DFT results

[DFT (r2SCAN)] interstitial O at the asymmetric 33.6° grain boundary (-2 -13 5)/(-3 -3 2) (Σ33) in bcc Mo, site ranked 2 of 90 from the most stable by a learned potential, 0.72 solute atoms per nm²: minimum O-Mo internuclear distance = 2.05 Å, Bader partial charge on the O solute = -1.25 e, Voronoi polyhedron volume of the O impurity = 11.5 Å3